Simulation summary

At the AM05 level, SrBaO4 (C2/m) (remark: without LO-TO splitting) shows a highest zone-center phonon frequency of 906 cm⁻¹.